Calculated properties

Crystal, Symmetry, Case, Method, WF [eV]
Fe1 Ni1, No. 12, "(100)-oriented surface, film 16.2 angstroms in thickness", PBEsol, 5.0
O3-sodium cobalt oxide, No. 166, "(11-20)-oriented surface, film 8.7 angstroms in thickness", PBEsol, 3.3